First-principles data

## hexagonal Co3Rh3W2 (P-6m2)
r²SCAN results
density of states within about 0.4 eV of the Fermi energy: 0.590 states/eV per atom
DOS spin polarization near E_F: -3.06 %
maximum spin magnetic moment on a single atom: 1.357 Bohr magnetons

## SrAg2In5, (010) film, about 12 Å thick (on the ordered crystal's own axes)
N12 results
vacuum work function: 3.66 eV

## triclinic Ta2Cu3Tl3S8 (P1), Cd incorporated on the Cu sublattice (site 2 of 2), site fraction 1/6
r²SCAN results
lattice parameter a: 5.648 Å
b: 7.443 Å
length of lattice vector c: 10.23 Å
average distance from the impurity site to the 4 nearest atoms: 2.687 Å
lattice volume change on a per-atom basis: 2.565 %

## trigonal V2Nb2Sr5O15 (P3m1)
PET-OMAD-S (machine-learned potential) results
cell volume per atom: 12.3 Å3/atom

## monoclinic Mo7W5 (P2/m), vanadium incorporated on the Mo sublattice (site 4 of 4), site fraction 1/14
optB88-vdW results
remark: doubtful: it includes the strain energy of another functional's geometry
ΔE_sub: -0.47 eV

## α-polonium, (311) surface, d_slab = 8.0 Å
DFT-LDA results
density of states within about 0.2 eV of the Fermi energy: 0.368 states/eV per atom

## orthorhombic Sn2Zn2Y (Cmcm), (001) surface, d_slab = 8.6 Å
r²SCAN results
density of states within about 0.2 eV of the Fermi energy: 0.552 states/eV per atom

## hexagonal Zn6HfSc2 (P6/mmm)
PET-OMAD-S (machine-learned potential) results
lowest zone-center optical phonon frequency (negative if imaginary): 91.96 1/cm

## rhombohedral CrFrSe2 (R3m), As incorporated on the Se sublattice (site 1 of 2), site fraction 1/14
PBEsol+SOC results
remark: doubtful: the moment doesn't fit the electron count, so bands are partly filled on this k-mesh
M_tot per cell: 20.16 Bohr magnetons
maximum spin magnetic moment on a single atom: 3.060 Bohr magnetons
magnitude of the largest atomic orbital magnetic moment: 0.005 Bohr magnetons

## MgSc4ZnO8 (R3m)
DD-r2SCANH results
theoretical widest band gap in the vicinity of the Fermi level: 6.941 eV
theoretical energy gap between occupied and unoccupied states: 6.941 eV

## FeMn2Pd2Ni3 (P2/m)
AM05 results
remark: not the ground state
net spin moment: 1.62 μB per atom

## cubic AlAu2Ti (Fm-3m), (110) surface, d_slab = 6.8 Å
r²SCAN results
density of states within about 0.2 eV of the Fermi energy: 0.896 states/eV per atom